InAl3As3Sb (space group P3m1), (11-20) surface, 6.2 Å film
functional: GAM
ionization energy: 5.03 eV

monoclinic MnP2Rb2S6 (space group P21/c), (010) face, 18.3 Å thick film
functional: HSE
ionization energy: 5.15 eV

Rb2LiAlF6 (space group P-3m1), (11-20) surface, 11.7 Å film
functional: r²SCAN
ionization energy: 7.64 eV

trigonal AlAs2In2N (space group P3m1), (11-20) face, 3.9 Å thick film
functional: r2SCAN+D3(BJ)-ATM
ionization energy: 5.60 eV

cubic Ra2Sn (space group Fm-3m), (111) face, 9.8 Å thick film
functional: SCAN+rVV10
ionization energy: 2.23 eV

Ag2CdP2S6, P_S (q = 0) in a sheet, cell size N_atoms = 33
functional: r²SCAN
remark: doubtful
ionization energy: 5.91 eV

K2NaBi (space group P63/mmc), (10-10) surface, 9.8 Å film
functional: HSE
ionization energy: 2.60 eV

GaAlN2 (space group Cm), (010) surface, 6.3 Å film
functional: rev-vdW-DF2
ionization energy: 6.02 eV

ScBr3, Te substituting for Br in a sheet, 1 in 24
functional: r2SCAN+rVV10
ionization energy: 6.66 eV

TlCO2H, (001) slab, thickness ≈ 9 Å, S substituted for the outermost O
functional: r²SCAN
ionization energy: 6.13 eV

tetragonal CdSeTe2Zn2 (space group I-4m2), (100) face, 4.3 Å thick film
functional: r2SCAN+D4
ionization energy: 5.43 eV

monoclinic Ca5S4Se (space group C2/m), (010) face, 6.0 Å thick film
functional: GGA-PBEsol
ionization energy: 4.02 eV